A (11-20)-oriented surface of O2-type lithium cobalt dioxide (5.6 Å thick film) was studied in PBE+U, where its calculated electronic band gap equals 0.63 eV. Substitutional iodine on the bromine site (3-fold site) in orthorhombic barium dibromide (Pnma) (1 of 16 replaced) was studied in r²SCAN, where its energy of substitution equals 0.59 eV. Within r²SCAN, the (11-20) surface of HgCdSTe (R3m) (8.9 Å film) is found to have a surface energy γ of 0.19 J/m². Within GGA-PBEsol, HfZrTi6Si8 (Cmmm) is found to have a heat of formation of -0.59 eV per atom. BiSb3Se3Te3 (Pm) was studied in PET-MAD-S 1.6+D3(BJ) (machine-learned potential), where its atomic volume equals 30.5 A^3/atom. Within rev-vdW-DF2, a nanosheet of CdCl2-type nickelous chloride (2L) is found to have a calculated electronic band gap of 0.89 eV. Measurements on bulk NiCl2 (R-3m) find a band gap of 4.7 eV. Within MACE-MPA-0 (machine-learned potential), a neutral vacant cadmium site in cadmium(II) telluride (P3m1) (36-atom simulation cell, Cd-rich chemical potentials) is found to have a defect formation energy of 1.41 eV. WMoSi4 (Cmmm) was studied in GGA-PBEsol, where its Debye characteristic temperature from elastic data equals 676.6 K. Within PBE0@PBE, a (110)-oriented slab of indium monoarsenide (~9 Å thick, outermost As replaced by Sb) is found to have a valence band maximum below the vacuum level of 5.12 eV. A neutral gold antisite on the indium site in AuInO2 (R-3m) (supercell size: 28 atoms, reference: pure elements) was studied in r2SCAN+rVV10 (remark: doubtful: it includes the strain energy of another functional's geometry), where its defect formation energy equals 5.66 eV. Within LDA, a (110)-oriented surface of titanium monoaluminide (Pmmm) (7.1 Å thick film) is found to have a density of states N(E) averaged over approximately EF ± 0.2 eV of 1.122 states/eV per atom. Cd8Te3Se5 (Cm) was studied in GGA-PBEsol, where its calculated electronic band gap equals 0.53 eV.